Compound & System & Functional & Remark & O K-edge XAS onset energy averaged over 32 sites (at a cross section of 0.25 Mb, broadened by 1 eV, aligned to the experimental ZnO peak) [eV] & min E_onset of the O K edge (32 sites, σ_abs = 0.25 Mb, broadening 1 eV, aligned to exp. ZnO peak) [eV] & Maximum O K-edge absorption onset over 32 sites (cross-section threshold 0.25 Mb, 1 eV broadening, calibrated to the measured ZnO peak) [eV] & 1σ scatter of the O K-edge XAS onset over 32 sites [eV] & Mean O K-edge onset energy of the 3 sites coordinated by 2 Ga and 1 Zn (at a cross section of 0.25 Mb, 1 eV broadening, aligned to the experimental ZnO peak) [eV] & Mean O K-edge absorption onset over the 3 sites bonded to 2 In, 1 Ga and 1 Zn (cross-section threshold 0.25 Mb, 1 eV broadening, calibrated to the measured ZnO peak) [eV] \\
\hline
non-crystalline InGaZnO4 formed by cooling at 270 kelvin per picosecond & O atom (of those within 4 Å) whose 1s level changes most at an O vacancy (charge 0) & LAK with a full core hole on r2SCAN geometries & such values missed their lab check; a learned potential made the glass; some sites may ionize in a larger cell; some sites aren't minima in HSE06; some sites include a lasting rearrangement of the glass & 531.59 & 530.49 & 532.67 & 0.55 & 532.29 & 531.48 \\